When LiNiO2 (lithium nickel oxide) (P21/c, no. 14) is calculated with PET-OMat-S (machine-learned potential), the bulk modulus is 115 GPa. We ran Stillinger-Weber (force field) on ZnCd5Se6 (C2) and found that its volume is 25.8 Å³/atom. We ran r²SCAN on BaY2O4 (Fd-3m) (+2.25% biaxial strain in the (110) plane) and found that its density is 4.987 g/cm³, its mean distance to the nearest neighbour is 2.343 Å, its shortest distance from O to its first shell of neighbours is 2.302 Å, its longest distance from O to its first shell of neighbours is 2.552 Å and its strain normal to the (110) plane is -2.131 %. We ran MACE-MPA-0+D3(BJ) (machine-learned potential) on InGa3P3As (Amm2, no. 38) (-0.5% uniaxial deformation along [001]) and found that its volume is 22.2 Å³/atom. When BaAgGe3 (I4mm) is calculated with PBEsol, the resistivity times mean free path, ρλ (along c) is 82.81 10⁻¹⁶ Ω m². We ran PET-OMat-S (machine-learned potential) on Mo3As (Pm-3n, no. 223) (lattice fixed to that of Nb3As) (remark: without LO-TO splitting) and found that its highest zone-center phonon is 179 cm-1. When InAl4As4Sb (R3m, no. 160) is calculated with r²SCAN (remark: without LO-TO splitting), the highest zone-center phonon is 381 cm-1. When Sc2InN3 (P-3m1, no. 164) is calculated with r²SCAN, the volume is 11.9 Å³/atom.